Calculated properties

At the r²SCAN level, Al<sub>2</sub>NP (11-20) (R-3m) (film thickness 9.4 Å) shows a vacuum work function of 4.57 eV.